Simulation summary

crystal & system & theory & remark & result \\
\hline
hydroxylated α-cristobalite SiO$_{2}$(101) (single silanols, 4.9 OH/nm²) & band of the O-H stretch of hydrogen-bonded OH bonded to Si (the lower in wavenumber of 2 such; one mode per cell) at the reacting site after the step Hf-O-H* + AlMe3 → Hf-O-AlMe2* + CH4 (earlier: HfCl4 binds at O-H and loses Cl as HCl, then H2O replaces the grafted group's Cl with OH, releasing HCl (three times)), 1.6 nm² supercell & rev-vdW-DF2 & the product may have lower forms & average interatomic distance in the bonds that stretch 1.009 Å \\
bare Si(001)-2×1 & band of the symmetric Ge-H stretch of GeH2 bonded to two Ge (one mode per cell) at the reacting site after the step Ge2H6(g) → Ge2H5* + H* (at the two atoms of one dimer (bare Si and bare Ge)), 2.4 nm² supercell & r2SCAN+rVV10 & the product may have lower forms & average interatomic distance in the bonds that stretch 1.533 Å; Cartesian interatomic force constant along the bond 15.6 eV/Å² \\